DFT results

Al5W (space group P6322), 0.2 at.% excess W
functional: RPBE + dilute-defect thermodynamics
remark: the same calculation in r2SCAN missed its lab check on diffusion in compounds; a lower path may exist
Ea = E_f + Em for diffusion in the ab plane mediated by W antisite-vacancy pairs at 300 °C, effective value: 2.55 eV
effective activation energy for divacancy-mediated diffusion in the basal plane at 300 °C (formation + migration): 7.43 eV